First-principles data

| formula | space group | system | method | emission width at 300 K (hole capture at charge -1) [eV] |
|---|---|---|---|---|
| monoclinic ordered AgAlSe$_{1.5}$S$_{0.5}$ | No. 5 | Se-site F, 2a (0, 0.71, 0) | r²SCAN with HSE06 band edges | 0.38 |